Calculated properties

ZrSiO4 (I41/amd), F on O's site next to a vacancy of Zr, charge 0, spin 1/2, about C1 symmetry, nucleus: Si with 4 O at 1.60 to 1.69 Å, 1.69 Å from the atom with the most spin / DD-PBE0 on HSE06 geometries (remark: this charge is never the stable one; the isotropic part lacks core polarization) / Fermi-contact hyperfine coupling a for silicon-29: 32.8 MHz / ²⁹Si anisotropic HFCC A_aniso (A∥ = A_iso + 2A_aniso): -0.99 MHz
GaAs (gallium arsenide), N in an interstitial position, q = -1 / HSE06 (partly with r2SCAN force constants) + T-matrix (remark: not checked against measurements; the defect's scattering is probably a little low; a charged defect's resonance can depend on the cell's size; from a small supercell, whose images affect the defect strongly; rough, as an atom is too loosely held to be harmonic) / lowest phonon scattering resonance frequency (sharp or broad) from phase-shift analysis: 1.5 THz
isolated O₂ molecule on unsupported graphene perforated by a one-ring, six-atom pore / HSE06-D3(BJ) on r2SCAN+rVV10 geometries (remark: r2SCAN+rVV10 missed its lab check on the few such cases measured; the molecule can also react with the sheet) / E(physisorbed system) − E(clean surface) − E(free adsorbate): -0.095 eV
InP (indium phosphide), O replacing P adjacent to H in an interstitial position, charge +1, spin 1/2, about C3v symmetry, nucleus: H with 1 O at 0.99 Å, part of the defect and with the most spin / hybrid DFT (HSE06) (remark: this charge is never the stable one) / isotropic ¹H HFCC a_iso: -17.4 MHz / electron–nuclear dipolar coupling A_dip of ¹H (A∥ = A_iso + 2A_dip): 18.3 MHz / net spin within the atom's Voronoi cell: 0.255 electrons / s contribution to the site's PAW-sphere spin magnetisation: -0.003 electrons / p-orbital spin population in the atom's PAW sphere: 0.013 electrons
initially bare Si(100), with buckled dimers (p(2×2)), after adding 16.9 F per nm², one impact of a neutral 25 eV Ar atom, incident along the normal, aimed at a point 0.1 Å from the highest Si atom, on a line that passes 1.43 Å from F 0.7 Å above the top and 1.53 Å from F 0.7 Å above the top, slab at 0 K, at the moment of the greatest force on the projectile / r2SCAN+rVV10 on r2SCAN geometries (remark: not checked against measurements; one trajectory, not a mean) / potential energy relative to the slab at rest and the projectile at infinity: 14.07 eV
thermal ALD of Mo on Mo(110) using MoO₂I₂ and CH₃CH(CH₃)OH, doses: 10 Pa for 2 s then 100 Pa for 10 s, with 5 s purges / a mean-field microkinetic model on rev-vdW-DF2 (worse than guessing on published processes) (remark: this model missed its lab check; saturation is unsure, as dense layers rebuild the surface; no growth of Mo, with solid MoO2 favoured; that may be false, as this functional puts deposition too far uphill) / net Mo loading per cycle at T = 300 °C: 0.00 atoms/nm²
Si/Ir(100) adlayer system with atomic Si, periodic surface cell of 1.19 square nanometres / r2SCAN+rVV10//rev-vdW-DF2 (remark: at best metastable in rev-vdW-DF2) / ΔE_f per adsorbate at 13.4 nm^-2 vs. SiH₄(g) and H₂(g), mean: -1.44 eV
hexagonal lanthanum oxide, Hf replacing La adjacent to an O monovacancy, charge -3, spin 1, on the O site with 4 La at a mean 2.39 Å, about Cs symmetry, nucleus: O with 1 Hf at 2.04 Å and 3 La at 2.43 to 2.61 Å, 2.61 Å from the atom with the most spin / DD-PBE0 on HSE06 geometries (remark: the ground state is unsure; the sign means little, as η is near 1) / eQV_zz/h at the ¹⁷O nucleus: -1.01 MHz